Simulation summary

Calculations on W on Ir's site in amorphous Ir45Ta55 (mean over sites) with PBEsol on r2SCAN geometries (remark: not checked against measurements; a learned potential made the glass; only 2 sites gave a value; sites were chosen for an easy hop of the host's atom) yield an impurity–vacancy binding energy with a neighboring V_Ir (positive values mean attraction) of -0.19 eV and a vacancy exchange barrier with a neighboring Ir vacancy of 1.03 eV.